Calculations on a neutral barium-on-strontium antisite defect in CaSrBa2 [F-43m, no. 216] (32 atoms/cell) with optB88-vdW yield a mean density of states in a window of roughly ±0.4 eV centred on E_F of 1.484 states/eV per atom.